reaction TiCl4* + Si* → TiCl3* + SiCl* on Si-terminated TiSi(210) (axes b < c < a) by harmonic transition-state theory on RPBE//rev-vdW-DF2 (remark: a lower minimum lies just before the saddle) → log10 of the forward rate constant in s⁻¹ (200 °C, per site at unit coverages) 2.7, log10 of the forward rate constant in s⁻¹ (300 °C, per site at unit coverages) 4.4, log10 of the forward rate constant in s⁻¹ (400 °C, per site at unit coverages) 5.6
non-crystalline sp² BN, one N2 molecule, at one cell's lowest site, centred 3.13 Å from the nearest atom of the undisturbed glass, closest contact N to B 2.97 Å by rev-vdW-DF2 on r2SCAN+rVV10 geometries (remark: not checked against measurements; the glass is a bond-switching model; for the intact gas, which may also react with the glass) → solution energy (from the free gas, negative if bound) -0.27 eV